DFT results

1. hydroxylated monoclinic HfO2(001), with 7.6 bridging OH per nm², surface O atom (bonded to 2 Hf, and to Hf of the adsorbate; 0.5 Å below the adsorbate-free surface's top heavy atom; one of 2 alike) beside the adsorbed product of the step O-H* + (O)2HfCl2* → (O)3HfCl* + HCl (earlier: HfCl4 binds at O-H and loses Cl as HCl, then the grafted group loses Cl as HCl to another O-H), coverage 0.95 per nm²: r²SCAN+rVV10 (remark: the product may have lower forms) min. O-Hf bond distance 2.09 Å, largest bonded O–Hf distance 2.12 Å, bond length between surface O and adsorbate Hf 2.07 Å